First-principles data

[r2SCAN] CsSmO2 in P6_3/mmc: electron effective mass for density of states calculations = 1.19 m₀, valence-band DOS effective mass = 2.95 m₀, minimum interband spacing to the next-higher band over near-edge electron states = 0.42 eV, minimum directional electron effective mass = 0.44 m₀, heaviest principal electron mass = 0.69 m₀, magnitude of the exchange splitting of the conduction band edge = 0.00 eV
[RPBE] LiCuIn4(110) surface in I4/mcm (remark: relaxed again to a volume 9% larger than its try's): DFT-RPBE adsorption energy E_ads of O = -0.27 eV, *CO adsorption energy ΔE from RPBE = -0.28 eV, DFT-RPBE adsorption energy of atomic oxygen minus that of CO = 0.02 eV